Within r2SCAN meta-GGA, Ti2V2C3 in R3m (+1% biaxial strain in the (0001) plane) is found to have a DOS near E_F (about ±0.2 eV) of 0.433 states/eV per atom, an E_strain of 2.861 meV/atom and an avg. in-plane stress (+ = tension) of 4.476 GPa.
LuGa2Al4P7 in Imm2 (at 1 GPa) was studied in r2SCAN meta-GGA, where its longest Ga–X distance (X = first-shell neighbor) equals 2.371 angstrom and its relative volume change equals -1.147 %.
Within r²SCAN+rVV10, MoP2 in Cmc21 is found to have a DOS near E_F (about ±0.2 eV) of 0.157 states/eV per atom.
Rb2InBiBr6 in Fm-3m (on the lattice of Rb2InBiI6) was studied in M06-2X, where its strong-absorption edge at α = 10 × 10⁴ cm⁻¹ equals 4.729 eV, its optical reflectivity at a wavelength of 589 nm equals 7.838 %, its index of refraction n for 589 nm light equals 1.778, its extinction coefficient k at 589 nm equals 0.000, its index of refraction n for 193 nm light equals 1.948 and its extinction coefficient k at 193 nm equals 1.011.
Within optB88-vdW, Cs2AuH5 in I4mm (-2% biaxial strain in the (001) plane) is found to have a volume of 22 Å³/atom.
Within MS0, SrTaO3 in I4/mcm is found to have a DOS near E_F (about ±0.4 eV) of 0.234 states/eV per atom.
Within PET-OMat-S+D3(BJ) (machine-learned potential), Mg3ZnO4 in Pmmm (+2% biaxial strain in the (100) plane) is found to have a volume of 10 Å³/atom.
Within r²SCAN+D3(BJ), C6Cl6 in P21/c is found to have an average distance from the Cl site to its first coordination shell of 1.710 angstrom.
Within HSE06 hybrid DFT, TiPt3Li2 in Cmmm is found to have a DOS near E_F (about ±0.2 eV) of 0.253 states/eV per atom.
FeCoNi3 in Imm2 was studied in EAM (force field) (remark: without LO-TO splitting), where its highest-frequency Γ mode without LO–TO splitting equals 298 cm-1.
KLaTe4 in P4/nbm was studied in r2SCAN meta-GGA (remark: without LO-TO splitting), where its highest-frequency Γ mode without LO–TO splitting equals 179 cm-1.
Within DFT (PBEsol), Ba4BiO6 in R-3c (remark: without LO-TO splitting) is found to have a highest-frequency Γ mode without LO–TO splitting of 452 cm-1.
Within HSE06 hybrid DFT, ZnLi2SiTe4 in I-42m is found to have an electron effective mass of 0.25 m_e.
When Fe3Al (D03, Fm-3m) is measured, the ordered moment is 1.46 μB (for Fe, Fe1 site). Fe3Al in I4/mmm (spins ferromagnetic) was studied in OFR2, where its DOS near E_F (about ±0.2 eV) equals 0.824 states/eV per atom, its spin polarization ratio near the Fermi energy equals -51.90 % and its largest local spin magnetic moment μ_spin equals 2.346 μ_B.
Pb3Be4S3Te4 in R3m was studied in DFT (PBEsol), where its DOS near E_F (about ±0.4 eV) equals 0.235 states/eV per atom.
Ta3MoC4 in R-3m was studied in PET-MAD-S 1.6 (machine-learned potential) (remark: without LO-TO splitting), where its highest-frequency Γ mode without LO–TO splitting equals 631 cm-1.
Measurements on MnSb (P63/mmc) find a saturation moment per atom of 1.76 μB (0 K). MnSb in Cmcm was studied in HSEsol, where its net spin moment equals 1.8 Bohr magnetons per atom.
AlSiTe3 in C2/m was studied in r2SCAN meta-GGA, where its theoretical direct gap E_g,dir equals 1.507 eV.
When unstrained Mg2Ge (antifluorite, Fm-3m) is measured, the smallest direct gap is 1.64 eV (E0 transition at k = 0, tentative assignment, electroreflectance). Within HSE06 hybrid DFT, antifluorite Mg2Ge in Fm-3m (+2% biaxial strain in the (111) plane, other dimensions held) is found to have a theoretical direct gap E_g,dir of 1.396 eV, an E_strain of 7.565 meV/atom and an avg. in-plane stress (+ = tension) of 2.668 GPa.
Within HSE06 hybrid DFT, Cd2In2O5 in R3m is found to have a lattice parameter along the a axis of 3.543 angstrom, a unit-cell parameter c of 36.61 angstrom, a crystal density of 6.689 g/cm^3 and a nearest-neighbor distance averaged over all atoms of 2.160 angstrom.
MoAu4 in I4/m was studied in MACE-MPA-0 (machine-learned potential), where its volume equals 17 Å³/atom.
Zr2Al3 in Fdd2 was studied in r2SCAN meta-GGA, where its longest Al–X distance (X = first-shell neighbor) equals 3.485 angstrom.
Within PET-OMat-S (machine-learned potential), SrLi2Pt in Cmcm is found to have a bulk modulus of 31 GPa.
Within DFT (PBEsol), HfIr8 in I4/mmm is found to have a volume of 15 Å³/atom.